DFT results

PBE0-1/3 predicts that rhombohedral Y6LaSbO12 (space group R-3, No. 148) (remark: doubtful: it includes the strain energy of another functional's geometry) has a ΔE_mix vs. R-3 Y3SbO6 and R-3 Y3LaO6 of 9.804 meV atom⁻¹.